DFT results

compound	system	functional	result
gas-phase protonolysis TS for HfF3I + HI → HfF2I2 + HF	on the singlet potential energy surface	ωB97X-D3(BJ)	distance between the H and F atoms of the bond being made 1.28 Å; Mayer bond order of the forming H-F bond 0.30
the reactant complex of the gas-phase protolysis Hf(OH)F3 + H2O → Hf(OH)2F2 + HF	singlet	ωB97X-D3(BJ)	H-F bond distance (bond that forms during the reaction) 2.43 Å; Mayer bond order of the H–F bond formed in the reaction 0.00
gas-phase protonolysis TS for RuO(OH)F3 + H2O → RuO(OH)2F2 + HF	on the singlet potential energy surface	ωB97X-D3(BJ)	distance between the H and F atoms of the bond being made 1.17 Å; Mayer bond order of the forming H-F bond 0.45
post-reaction complex of the gas-phase protolysis Pt(NH2)F5 + NH3 → Pt(NH2)2F4 + HF	triplet electronic state	ωB97X-D3(BJ)	H-F bond distance (bond that forms during the reaction) 0.98 Å; Mayer bond order of the H–F bond formed in the reaction 0.81